MgSc2Se4 (P-42m) by LAK => ΔE<sub>f</sub> -1.54 eV/atom
Mg<sub>2</sub>Co<sub>3</sub>CuO<sub>6</sub> (Pm) by PBEsol (remark: not the ground state) => ΔE<sub>f</sub> -1.27 eV/atom
RuPd<sub>3</sub>Si<sub>3</sub>Ge (Pm) by r²SCAN => ΔE<sub>f</sub> -0.51 eV/atom
AcZnPO (P4/nmm) by r²SCAN => ΔE<sub>f</sub> -2.06 eV/atom
ordered Sr<sub>1.5</sub>Ca<sub>0.5</sub>Al<sub>2</sub>O<sub>5</sub> (P1) by HSE06 => ΔE<sub>f</sub> -3.09 eV/atom
Hf2Zr2SeS3Te4 (Cm) by SevenNet-0 (machine-learned potential) (remark: doubtful: it includes the strain energy of another functional's geometry) => ΔE<sub>f</sub> -1.13 eV/atom
Y<sub>6</sub>Al<sub>2</sub>N (Fm-3m) by SCAN+rVV10 (remark: doubtful: it includes the strain energy of another functional's geometry) => ΔE<sub>f</sub> -0.66 eV/atom
Na2PdCl6 (R-3) by rSCAN (remark: doubtful: it includes the strain energy of another functional's geometry) => ΔE<sub>f</sub> -1.23 eV/atom